According to r2SCAN, SrCe(PO₄)₂ (space group C2/m, No. 12) has a r2SCAN gap without SOC of 1.60 eV. According to r2SCAN+rVV10, Tl₂Mn₂InSe₆ (space group C2/m, No. 12) has a net spin moment of 0.64 Bohr magnetons per atom.